DFT (PBE) gives LuAl3O6 in R3, rhombohedral a bulk modulus of 188 GPa.
RPBE gives tantalum in Im-3m, cubic a bulk modulus of 187 GPa. Experiment gives it a bulk modulus of 194 GPa (isothermal, pressure derivative fixed from ultrasonics, diamond anvil cell XRD).
DFT (PBEsol) predicts that ZrGe in Fm-3m has a bulk modulus of 120 GPa.
rVV10 gives Sn3PtSe8 in P-3m1, trigonal a bulk modulus of 39 GPa.
SevenNet-0 (machine-learned potential) gives InGa4N5 in R3m a bulk modulus of 164 GPa.
MACE-MPA-0 (machine-learned potential) gives HfVH3 in Cmcm, orthorhombic a bulk modulus of 139 GPa.
DFT (PBEsol) predicts that Li3Hg in Pm-3m, cubic has a bulk modulus of 27 GPa.
PET-OMat-S (machine-learned potential) predicts that Nb4TaN5 in I4/mmm, tetragonal has a bulk modulus of 289 GPa.
GFN1-xTB (tight binding) predicts that NbMo3Se8 in Pmm2, orthorhombic (remark: doubtful: it relaxed to a cell whose proportions differ from the given one's by over 8%) has a bulk modulus of 46 GPa.
DFT-LDA predicts that In3P2As in Imm2, orthorhombic has a bulk modulus of 67 GPa.
PET-OMat-S (machine-learned potential) predicts that VGeSi in I4mm, tetragonal has a bulk modulus of 150 GPa.
MACE-MPA-0 (machine-learned potential) gives In2GaAlO6 in R3, rhombohedral a bulk modulus of 168 GPa.